DFT results

RPBE run on Fe8Ga (space group I4/mmm), (110) slab finished: adsorption energy of O by RPBE = -0.67 eV
RPBE run on AcCo2Si2 (space group P21/c), (110) slab finished: adsorption energy of O by RPBE = -1.34 eV